Calculated properties

compound	symmetry	system	method	remark	heat of formation [eV per atom]	experiment
TiVO4	I-4m2	starting from the F222 structure	PBE	-	-2.7	-
ScInGa2O6	P-3m1	-	LDA	doubtful: it includes the strain energy of another functional's geometry	-2.5	-
RuIrO4	Cmmm	-	PBEsol	-	-1.0	-
ErScC4	Pmmm	-	PET-OMat-S (machine-learned potential)	-	0.1	-
ordered Na0.5Li0.5S	P63/mmc	-	SevenNet-l3i5 (machine-learned potential)	-	-0.8	-
HfMoSe2Te2	P2/m	-	rVV10	-	-0.6	-
Fe2PtCo9	P4/mmm	-	PBEsol	doubtful: it includes the strain energy of another functional's geometry	0.0	-
MnS2 (manganese disulfide)	Pa-3	-	PBEsol	-	-0.6	MnS2 (hauerite, Pa-3): formation enthalpy -223.8 kJ/mol (298 K)
Co2Ge (dicobalt germanide)	Pnma	-	PBE	doubtful: it includes the strain energy of another functional's geometry	-0.1	-
maldonite (Au2Bi)	-	-	PET-OMat-S (machine-learned potential)	-	-0.1	-
LaYAl2O6	Imm2	-	WC	doubtful: it includes the strain energy of another functional's geometry	-3.4	-
NbZrN2	P-6m2	-	PBE	-	-1.4	-
ordered Sn0.1Si0.4Ge0.5	R3m	-	TPSS	doubtful: it includes the strain energy of another functional's geometry	0.1	-
Zr2N2O	I4/mmm	-	vdW-DF	-	-2.4	-
CsLaTi2Se6	P-6m2	-	PBEsol	-	-1.3	-
DyGd2Pt	Pnma	-	PBE+U	-	-0.7	-